DFT results

Formula  Symmetry  System  Functional  Remark  Result
glassy InGaZnO₄  -  In atom (bonded to 5 O at 2.12 to 2.20 Å), defect-free, quenched sample 3  DFT-r2SCAN  such values missed their lab check, which had only other elements; a learned potential made the glass  quadrupole coupling C_Q of ¹¹⁵In 219 MHz; field-gradient asymmetry η 0.32
amorphous mixed oxide of indium, gallium and zinc in the atomic proportions 1:3:2  -  O atom (bonded to 3 Ga at 1.85 to 1.93 Å), defect-free, quenched sample 2  r²SCAN with semicore states  such values missed their lab check; a learned potential made the glass  quadrupole coupling C_Q of ¹⁷O 6.21 MHz
single hydrogen atom adsorbed on the clean β-Ga₂O₃(010) surface  -  coverage 0.73 per nm²  rev-vdW-DF2//r²SCAN+rVV10  not checked against measurements; a self-trapped state could be lower; the gap nearly closes, so it's sensitive to the cell and method; the surface is metastable, as it has a lower form  adsorption energy (negative if bound) -2.89 eV; adsorption energy (against half a free H2 molecule) -0.46 eV
ionization of [PtCl₂(H₂O)₂] in water to its conjugate base [PtCl₂(OH)(H₂O)]⁻ and H⁺  -  -  r²SCAN-D4/SMD//B3LYP-D4 with 12 explicit outer waters  the same calculation in ωB97M-V/SMD missed its lab check; the method's mean absolute error on like measurements is 2.6 log units  pKa at 25 °C 3.1
pristine Ru(0001)  -  reaction Hf(NMe2)4 → C8H23HfN4* + H* (by C-H scission; Hf(NMe2)4 = tetrakis(dimethylamido)hafnium) at a full inhibitor layer of benzenethiol (bound by PhSH → C6H5* + S* + ½ H2; 1.9 per nm²), less one molecule per cell,, 1.57 nm² cell  r²SCAN+rVV10  -  reacting C-H distance at the transition state 1.49 Å; reacting H-Ru distance at the transition state 1.74 Å; reacting C-Ru distance at the transition state 2.27 Å
gaseous Si(OMe)3(OEt)  -  name: ethoxytrimethoxysilane  binary-encounter-Bethe (BEB) theory on Hartree-Fock orbitals with an ωB97M-V threshold  not checked against measurements  total electron-impact ionization cross section at 100 eV 21.2 Å²; total electron-impact ionization cross section at 200 eV 17.6 Å²; total electron-impact ionization cross section at 500 eV 10.7 Å²; total electron-impact ionization cross section at 1000 eV 6.54 Å²
cleavage of the Si–Si bond in the Si cluster model Si(OH)₃-SiH₃ by HF in water  -  3 further explicit waters, etchant at 1 mol/L, associative path  ωB97M-V/SMD//B3LYP-D4  this method missed its lab check  Gibbs energy of the reactant complex relative to the separated reactants (25 °C) 17.9 kJ/mol; Gibbs energy of the first transition state relative to the separated reactants (Si-F forms and 2 H transfers, 25 °C) 51.4 kJ/mol; Gibbs energy of the intermediate relative to the separated reactants (adduct, 25 °C) 38.3 kJ/mol; Gibbs energy of the second transition state relative to the separated reactants (Si-Si breaks and 3 H transfers, 25 °C) 71.5 kJ/mol; Gibbs energy of the product complex relative to the separated reactants (25 °C) -122.7 kJ/mol
C  Fd-3m  Se on C's site, in its lowest form at each charge  DD-r²SCAN  -  lowest principal value of the elastic dipole (positive if it expands the crystal) (charge 0) 15.0 eV; middle principal value of the elastic dipole (positive if it expands the crystal) (charge 0) 49.8 eV; highest principal value of the elastic dipole (positive if it expands the crystal) (charge 0) 49.8 eV